First-principles data

Q: What does LAK on r2SCAN geometries give for an O atom (bonded to 1 In and 3 Zn; 2.68 Å from the defect) at interstitial H (charge +1; as a hydroxyl; nearest metals Zn at 2.5 Å, Zn at 2.5 Å, In at 2.6 Å, Zn at 2.7 Å and In at 2.7 Å) in amorphous In-Ga-Zn oxide (In:Ga:Zn = 1:1:4) (remark: such values missed their lab check; a learned potential made the glass; includes a lasting rearrangement of the glass)?
A: The ¹⁷O NMR quadrupolar coupling parameter C_Q is 2.18 MHz.

Q: What does ωB97X-D3(BJ) give for the reactant complex of the gas-phase ligand exchange ScCl3 + SiH3N(CH3)2 → Sc(N(CH3)2)Cl2 + SiH3Cl (singlet)?
A: The r(Sc–Cl) of the scissile bond is 2.30 Å, the Sc-Cl Mayer bond order (bond broken by the reaction) is 1.00, the r(Si–N) of the scissile bond is 1.80 Å, the Si-N Mayer bond order (bond broken by the reaction) is 0.84, the Sc-N bond distance (bond that forms during the reaction) is 2.22 Å and the Mayer bond index of the Sc-N bond that the reaction creates is 0.43.

Q: What does HSE06 (relaxed in HSE06) give for F at an interstitial site in amorphous In-Zn oxide (In:Zn = 1:3 at. ratio) (at a site where it rests at charge -1 as a fluoride ion, with F bonded to Zn at 2.04 Å, Zn at 2.09 Å, Zn at 2.26 Å, Fermi level at the conduction band minimum, against ½F2) (remark: a learned potential made the glass; not checked against measurements; one site in one model)?
A: The formation energy at charge -1 is -3.03 eV.

Task: estimate the HSE result for wurtzite Al₀.₆₇Sc₀.₃₃N with 4.17% of the anions replaced by As (stress-free, one quasi-random Al32Sc16N46As2 cell).
Answer: longitudinal sound velocity v33^D 8.93 km s⁻¹

Task: estimate the HSE06-D3(BJ)//r2SCAN+rVV10 result for the reaction In* + 3 CH3COOH(g) → In vacancy holding 3 H + In(CH3COO)3(g) at a top In atom (originally bonded to 5 O) on (111)-oriented bixbyite In₂O₃ with a clean surface (1.78 nm² cell) (remark: r2SCAN+rVV10 missed its lab check on which materials etch).
Answer: ΔE_rxn per atom removed (overall reaction) -0.80 eV

Q: What does optB88-vdW//rev-vdW-DF2 give for loss of one H atom from adsorbed CHNH to the surface, forming HCN* and H*, on Al-terminated Al₃Ti(110) (remark: not checked against measurements)?
A: The surface reaction energy ΔE, each adsorbate in its own cell is -0.10 eV.

Task: estimate the r2SCAN-D4//ωB97X-D3(BJ) result for the reaction TaH₂Cl(g) → TaH₂(g) + Cl(g) (remark: not checked against measurements; a ground state's spin is unsure).
Answer: energy required to break the bond at T = 0 K 5.27 eV

Task: estimate the r²SCAN result for the (V_O + V_O) complex in magnesia (charge 0) (remark: such values missed their lab check, which had only other elements; the frozen core may make Mg's shifts 10 to 20% too large).
Answer: ΔEB(Mg 2p) relative to the perfect crystal (initial state, mean of 2 atoms 1.5 Å from the defect centre) -0.05 eV, ΔEB(Mg 2p) relative to the perfect crystal (initial state, mean of 4 atoms 2.6 Å from the defect centre) 0.03 eV and ΔEB(Mg 2p) relative to the perfect crystal (initial state, mean of 4 atoms 3.3 Å from the defect centre) 0.00 eV

Q: What does ωB97M-V//r2SCAN+rVV10 give for the etch step *Hf + *OH + HI(g) → *Hf-I + H2O(g) (HI turning OH into H2O) on aminated monoclinic HfO₂(001) with bridging NH₂ at 3.8 per nm² and bridging OH at 3.8 per nm² (1.06 nm² cell) (remark: not checked against measurements; the surface is metastable, as it has a lower form)?
A: The intrinsic activation energy (relative to the adsorbed reactant) is 0.28 eV and the relative energy of the transition state, with the separated reactants as zero is -0.03 eV.

Task: estimate the r2SCAN+rVV10 result for tetragonal (P42/nmc) Hf0.5Zr0.5O2 (clamped to the polar phase's (011) plane at 0% biaxial strain, in its own lowest orientation, one quasi-random Hf16Zr16O64 cell).
Answer: CN_eff(Hf) 6.4, mean bond length of hafnium atoms 2.135 Å, CN_eff(Zr) 6.5, mean bond length of zirconium atoms 2.148 Å, CN_eff(O) 3.2 and mean bond length of oxygen atoms 2.141 Å

Task: estimate the LAK on r2SCAN geometries result for an O atom (bonded to 2 In and 1 Zn; 2.88 Å from the defect) at interstitial H (charge -1; as H on metal; nearest metals In at 1.8 Å, Zn at 2.1 Å, In at 2.8 Å, Ga at 3.1 Å and Zn at 3.3 Å) in amorphous InGaZnO4 (cooled at 270 K/ps) (remark: such values missed their lab check; a learned potential made the glass; usually not the lowest form at this charge; includes a lasting rearrangement of the glass).
Answer: ¹⁷O NMR quadrupolar coupling parameter C_Q 4.48 MHz

Task: estimate the GGA-PBEsol result for interstitial C at an asymmetric Σ75 (3 4̄ 0)/(2 1̄1 10) GB in fcc Ir, 52.2° (site ranked 51 of 160 from the most stable by a learned potential, 0.9 solute atoms per nm²) (remark: not checked against measurements).
Answer: solute segregation energy with respect to the most stable solute site in bulk Ir (negative for attraction) -0.95 eV

Q: What does DD-PBE0 on HSE06 geometries give for the (Pt_Si + N_Si) complex in silicon (charge 0, spin 1/2, about C1 symmetry, nucleus: Pt with 3 Si at 2.33 to 2.37 Å and 1 N at 2.48 Å, part of the defect and with the most spin) (remark: transition-metal guests' couplings missed their lab check; this charge is never the stable one; much of the isotropic part may be the PAW potential's error; the orbital term is left out, and may be large)?
A: The isotropic ¹⁹⁵Pt hyperfine coupling constant A_iso is -211 MHz.

Q: What does r²SCAN give for an O atom (bonded to 2 In and 1 Ga at 1.90 to 2.10 Å) in amorphous In-Ga-Zn oxide (In:Ga:Zn = 3:1:1) (defect-free, quenched sample 4) (remark: such values missed their lab check; a learned potential made the glass)?
A: The ¹⁷O NMR quadrupolar coupling parameter C_Q is 4.38 MHz and the ηQ is 0.46.

Task: estimate the HSE result for polar orthorhombic (Pca21) HfO2 with Lu on 12.5% of the cation sites and Nb on 12.5% of the cation sites (stress-free, one quasi-random Hf24Lu4Nb4O64 cell) (remark: not checked against measurements).
Answer: Hill bulk modulus, BH 190 GPa and VRH shear modulus 107 GPa

Q: What does rev-vdW-DF2 give for the band of the symmetric Mo-O stretch of O bonded to Mo (one mode per cell) at the reacting site after the step Si-H* + MoO2Cl2 → Si-MoO2Cl* + HCl on H-passivated 4H-SiC(0001) with one H per top-layer Si atom (1.0 nm² cell) (remark: the product may have lower forms)?
A: The avg. bond length (stretching bonds) is 1.692 Å.